Calculated properties

amorphous SiO2 with 4.1 OH per nm², Ta atom (in C6H18N3Ta; bonded to 3 N, and to 2 O of the surface) of the adsorbed product of the step O-H* + O-Ta(NMe2)4* → (O)2Ta(NMe2)3* + HNMe2 (earlier: Ta(NMe2)5 binds at O-H and loses NMe2 as HNMe2), coverage 0.69 per nm² by r²SCAN on r²SCAN+rVV10 geometries (remark: one small patch, and a learned potential made the glass; the surface is metastable, as it has a lower form; the product may have lower forms) → Bader charge of Ta (ground state) 2.64 e, Bader charge of Ta (with the core hole, counting its charge) 2.40 e, adsorbate's gain of Bader electrons with the core hole (which overstates the charge transfer) 0.27